Computed values

KAcONH (No. 160) was studied in DFT (r2SCAN), where its density equals 5.66 g/cm³ and its cohesive energy equals 4.40 eV/atom. NiSi (Cmcm) was studied in DFT (r2SCAN), where its net magnetic moment equals 0.00 μB per atom.